{"formula": "Pb₃CdSSe₃", "sg": "Cm", "xc": "DFT (LDA)", "remark": "doubtful", "electron effective mass [electron masses]": 0.20}
{"formula": "LaY₃In₂", "sg": "Pmc2₁", "case": "(110) surface, film 14.0 angstroms in thickness", "xc": "DFT-r2SCAN", "work function [eV]": 3.50}
{"formula": "AgZnCdGaTe4", "sg": "Pm", "xc": "PET-MAD-S 1.6 (machine-learned potential)", "volume [Å³ per atom]": 31.5}
{"formula": "Mg₁₀LaPd₂", "sg": "P1̄", "xc": "DFT-PBEsol", "remark": "doubtful: it relaxed to a cell whose proportions differ from the given one's by over 8%", "density of states within about 0.4 eV of the Fermi level [states/eV per atom]": 0.519}
{"formula": "CuBiSeTe", "case": "two-dimensional crystal", "xc": "DFT-r2SCAN", "ionization energy [eV]": 5.12}
{"formula": "NiAu", "sg": "P4/nmm", "case": "(001) surface, film 20.8 angstroms in thickness", "xc": "r²SCAN+rVV10", "magnetic moment [μB per atom]": 0.36}
{"formula": "Ca2V3O8", "sg": "C2/m", "xc": "DFT-HSE06", "lattice constant a [Å]": 11.15, "lattice constant b [Å]": 6.168, "lattice constant c [Å]": 4.859, "density [g/cm³]": 3.850, "mean distance to the nearest neighbour [Å]": 1.909, "β of the conventional cell [°]": 111.3}
{"formula": "YRh₅SnP₂", "sg": "P4/mmm", "case": "Nᵢ× center, vs. pure elements, 36 atoms/cell", "xc": "DFT-r2SCAN", "formation energy [eV]": 0.50}
{"formula": "MgAs₂", "case": "slab model of the (001) surface, ~8 Å thick, outermost As replaced by Sb", "xc": "DFT-PBEsol", "theoretical band gap [eV]": 0.86}
{"formula": "Ta₂Ru₅As", "sg": "Pbam", "case": "(100) surface, film 8.1 angstroms in thickness", "xc": "DFT-HSE06", "work function [eV]": 4.26}
{"formula": "Zr3CoNi2Al3", "case": "(10-10) film, about 12 Å thick (on the ordered crystal's own axes), with Pt for the outermost Ni", "xc": "DFT-HSE06", "density of states within about 0.2 eV of the Fermi level [states/eV per atom]": 0.522}
{"formula": "SrGaAlSe4", "sg": "P4/nbm", "case": "(100) surface, 7.7 Å film", "xc": "PET-OMat-S (machine-learned potential)", "surface energy [J/m²]": 0.16}
{"formula": "Ba₆Mg₆AsP₅H₆", "sg": "P31m", "xc": "PET-MAD-S 1.6 (machine-learned potential)", "transverse speed of sound in a polycrystal [km/s]": 2.627, "elastic Debye temperature [K]": 310.9}
{"formula": "Sn₂ZrF₈", "sg": "C2/m", "xc": "DFT-HSE06", "theoretical band gap [eV]": 4.95}
{"formula": "Ta2RuPt", "sg": "I4/mmm", "case": "Co substituting for Ru, 1 in 8", "xc": "DFT-HSE06", "substitution energy [eV]": 1.43}
{"formula": "SrLaCoH₆", "sg": "F4̄3m", "case": "(110) surface, film 10.3 angstroms in thickness", "xc": "DFT-PBEsol", "work function [eV]": 2.88}
{"formula": "Pt₂Cu₃", "sg": "C2/m", "case": "V_{Cu}× center (site 2 of 2), supercell size: 30 atoms, chemical potential limit: Cu-rich", "xc": "DFT-r2SCAN", "formation energy [eV]": 1.32}
{"formula": "Cs₂IrFCl₅", "sg": "I4mm", "xc": "DFT-r2SCAN", "magnetic moment [μB per atom]": 0.11}
{"formula": "TaTcIrAl", "sg": "F4̄3m", "case": "(110) surface, film 8.7 angstroms in thickness", "xc": "DFT-HSE06", "density of states within about 0.2 eV of the Fermi level [states/eV per atom]": 0.365}
{"formula": "Ba₃Tm₂O₅Cl₂", "sg": "I4/mmm", "case": "Br_{Cl} center, sublattice concentration 1/4", "xc": "DFT-r2SCAN", "net spin moment of the cell [μB]": 8, "largest spin moment on one atom [μB]": 1.875}
{"formula": "MgNi₂O₅", "sg": "C222₁", "xc": "DFT-r2SCAN", "largest spin moment on one atom [μB]": 1.016}
{"formula": "LiH₃SO", "sg": "C2/m", "xc": "rev-vdW-DF2", "formation energy [eV per atom]": -0.86}
{"formula": "GdNi₂O₄", "sg": "I4₁/a", "case": "Oᵢ× center, 28-atom host supercell", "xc": "HISS", "net spin moment of the cell [μB]": 32, "largest spin moment on one atom [μB]": 6.928}
{"formula": "MgRh₃B", "sg": "Pm3̄m", "case": "Bᵢ× center, vs. pure elements, 35 atoms/cell", "xc": "DFT-HSE06", "remark": "doubtful: it includes the strain energy of another functional's geometry", "formation energy [eV]": -0.98}
{"formula": "Cs₂CaZn₂SeS₃", "sg": "Cm", "xc": "PET-OMAD-S+D3(BJ) (machine-learned potential)", "formation energy [eV per atom]": -1.37}
{"formula": "NbSe₂ (niobium diselenide)", "sg": "P6₃/mmc", "case": "P_{Se} center (site 2 of 2), sublattice concentration 1/32", "xc": "r²SCAN+D3(BJ)-ATM+SOC", "remark": "doubtful: the cells may differ in a second way, such as a distortion that only some of them made, so their differences needn't come from the stated change", "substitution energy [eV]": 1.36}
{"formula": "Ti₃Ge₂", "sg": "P4/mbm", "case": "V_{Ti}× center (4-fold site), 30-atom host supercell", "xc": "OFR2", "density of states within about 0.4 eV of the Fermi level [states/eV per atom]": 0.788}
{"formula": "Rb₂AgAsS₄", "sg": "P1̄", "case": "P_{S} center (site 3 of 4), sublattice concentration 1/16", "xc": "DFT-HSE06", "theoretical widest gap near the Fermi level [eV]": 1.263, "theoretical gap between filled and empty levels [eV]": 1.263, "net spin moment of the cell [μB]": 1, "largest spin moment on one atom [μB]": 0.345}
{"formula": "Ag₂In₂S₃O", "sg": "Pm", "xc": "evGW0@PBEsol", "theoretical band gap [eV]": 1.35}
{"formula": "Cs3H2F", "sg": "P-3m1", "case": "neutral Cs vacancy (next to 6 H), 24-atom cell, from the pure elements", "xc": "DFT (LDA)", "remark": "doubtful: it includes the strain energy of another functional's geometry", "formation energy [eV]": 3.06}
{"formula": "Ti6CoGa2", "sg": "P-62m", "case": "neutral Ti vacancy (14-fold site), 27-atom cell", "xc": "DFT-r2SCAN", "remark": "doubtful: the result may have an error that comes from the set-up or the analysis", "mean outward shift of the defect site's first shell of neighbours [Å]": -0.152}
{"formula": "Y₅Ir₂Ga", "sg": "Fmmm", "xc": "vdW-DF", "density of states within about 0.4 eV of the Fermi level [states/eV per atom]": 0.953}